Simulation summary

Within r2SCAN+rVV10, tetragonal BaLa2Sr2Te6Y (space group P-4m2, no. 115) is found to have a formation energy of -1.84 eV per atom.

orthorhombic Cl10Na9Tl (space group Cmmm, no. 65) was studied in r2SCAN+rVV10, where its formation energy equals -2.01 eV per atom.